Crystal, Symmetry, Theory, Remark, Formation enthalpy [eV atom⁻¹]
EuAg3Ga, I4mm, DFT-r2SCAN, -, -0.25
TiNi2Al9, P-1, DFT-HSE06, -, -0.24
Cu2Si2S3O3, Pmm2, HSE06+D3(BJ), doubtful, -1.12
Sc2Se2Te, Immm, WC, doubtful: it includes the strain energy of another functional's geometry, -1.54
CaMgW2O8, I-4, DFT-PBEsol, -, -2.53
V3Ru2Ir, C2/m, rVV10, doubtful: it includes the strain energy of another functional's geometry, -0.25
ZrTa3Si2, Fmm2, r2SCAN+SOC, -, -0.64
LuOH, R-3m, MS0, -, -2.40